When C5FeS5 (space group C2/c) (at 6 GPa) is calculated with r2SCAN+rVV10, the calculated min. direct gap is 1.568 eV.
When GaHgSSb (space group R3m, #160) is calculated with DFT-PBEsol, the wavenumber of the lowest-lying optical phonon at the Brillouin zone centre (negative if imaginary) is 28.21 cm⁻¹.
We ran DFT-PBEsol on At2Cd (space group I-42d, #122) and found that its wavenumber of the lowest-lying optical phonon at the Brillouin zone centre (negative if imaginary) is 23.33 cm⁻¹, its average electronic part of the relative permittivity is 5.817 and its mean long-wavelength refractive index is 2.412.
We ran DFT-PBEsol on CeNi (space group Cmcm, #63) (+0.5% uniaxial strain along [010]) and found that its atomic volume is 19.1 Å^3/atom.
We ran DFT (r2SCAN) on O8PSc2V (space group I-4m2, #119) (at 3 GPa) and found that its reciprocal of the direction-averaged inverse hole effective mass is 5.177 m_0.
When RuCu2 (space group P-3m1) (on the lattice of NiCu2) is calculated with LAK, the N(E) within ~0.2 eV of E_F is 0.712 states/eV per atom and the average Fermi velocity is 4.895 10⁵ m/s.
When InAl6BN8 (space group P3m1) is calculated with TASK, the reciprocal of the direction-averaged inverse hole effective mass is 0.822 m_0.
When Be3Hg2S8Zn3 (space group P3m1, #156) is calculated with hybrid DFT (HSE06), the atomic volume is 19.1 Å^3/atom.
When AlPt2 (space group Pmma, #51) is calculated with hybrid DFT (HSE06), the N(E) within ~0.4 eV of E_F is 0.169 states/eV per atom.
We ran PET-OMat-S (machine-learned potential) on Fe3NbTa2 (space group P4/mmm, #123) and found that its second-order elastic constant C44 is 53.87 GPa, its ν_VRH is 0.378, its longitudinal wave velocity of the polycrystalline aggregate is 4.747 km/s, its v_t (polycrystal) is 2.103 km/s and its elastic Debye temperature θ_D is 290.3 K.
We ran PBEsol+DMFT on Cr2GaN (space group R-3m) and found that its calculated bandgap energy is 0.00 eV.
When I6In2LaNa (space group R3, #146) is calculated with r2SCAN-L, the calculated bandgap energy is 2.52 eV.
When Ti3Pt3Si2Ge (space group P-6) is calculated with DFT (r2SCAN), the calculated bandgap energy is 0.00 eV.
When V3C (space group Cmcm) is calculated with DFT (r2SCAN), the N(E) within ~0.2 eV of E_F is 0.487 states/eV per atom.
When Fe2ReSi3 (space group Cmmm, #65) (on the lattice of MnFe2Si3) is calculated with HSE12s, the N(E) within ~0.2 eV of E_F is 0.261 states/eV per atom, the spin polarization P close to the Fermi level is -2.01 % and the maximum local spin moment is 2.698 μ_B.
When CoPdZn6 (space group P4/mmm, #123) (at 20 GPa) is calculated with DFT (r2SCAN), the volumetric strain is -10.60 %.